First-principles data

Compound & System & Method & Remark & Result \\
\hline
Si(100)-(2×1), with one H on each dimer atom & surface Si atom (bonded to 3 Si, and to Si of the adsorbate; level with the adsorbate-free surface's top heavy atom) beside the adsorbed product of the step Si-H* + SiH3(NiPr2) → Si-SiH3* + HNiPr2, coverage 0.85 per nm² & r2SCAN+rVV10 & the product may have lower forms & d_min(Si–Si) 2.36 Å; longest Si–Si bond length 2.41 Å; Si–Si bond distance to the adsorbed species 2.34 Å \\
gaseous SiHFCl2 & name: dichlorofluorosilane & r2SCAN-D4//ωB97X-D3(BJ) & not checked against measurements & anion vertical detachment energy 2.66 eV \\
gas-phase abstraction CuCl + H → Cu + HCl & - & PW6B95-D3(BJ)//ωB97X-D3(BJ) & the same calculation in ωB97M-V missed its lab check on transition metals' reaction enthalpies & ΔH_rxn at 298 K -73.2 kJ/mol \\
gaseous Ta(GeH3)Cl4 & name: tetrachloro(germyl)tantalum & ωB97X-D3(BJ) & - & widest Cl–Ta–Ge angle 117 deg \\